Simulation summary

1. CdH2SnSr in P3m1, No. 156: RPBE (remark: without LO-TO splitting) highest Γ-point phonon frequency 1281 cm^-1